| compound | symmetry | system | method | result | experimental value |
|---|---|---|---|---|---|
| WMoSe3Te | P3m1 | Sb substituting for Te, 1 in 4 | PBE+D3(BJ) | substitution energy 1.03 eV | - |
| HfSnO₄ | I4₁md, no. 109 | - | HSE06@PBE | calculated widest gap near the Fermi level 4.064 eV; calculated gap between filled and empty levels 4.064 eV | - |
| θ-Al₂Cu | I4/mcm, no. 140 | - | DFT (PBE) | lattice constant a 6.056 Å; lattice constant c 4.885 Å | a = 6.063, c = 4.872 Å (CuAl2 type (tI12)) |
| LiAlO₂ (lithium aluminate) | P4₁2₁2, no. 92 | (001) face, slab thickness = 4.7 Å | PW91 | ionization energy 6.13 eV | - |